The reaction aniline → NHPh* + H* (by N-H scission) on Co(0001) surface with a full monolayer of hydrogen adsorbed at fcc sites (0.84 nm² surface unit cell) was studied in r2SCAN+rVV10, where its Bader atomic charge of the Co atom taking part in the reaction, at the transition state equals 0.58 e, its Bader atomic charge of the N atom taking part in the reaction, at the transition state equals -1.08 e and its Bader atomic charge of the H atom taking part in the reaction, at the transition state equals -0.08 e.